First-principles data

r2SCAN+rVV10 run on Pt₂Rh₇Nb₈Li₂ (#166), (0001) slab finished: surface energy σ = 1.69 J m-2
r²SCAN run on Ga₂CoFe (#139) finished: net magnetization = 0.00 μB/atom
r2SCAN+rVV10 run on KIn3Cl4 (P21/m), (100) surface finished: surface energy σ = 0.26 J m-2
PBEsol run on Si: the Si(001) surface with 2 O and 4 H added, and 2 Si removed, structure b7f190 finished: E − E_start = -0.30 eV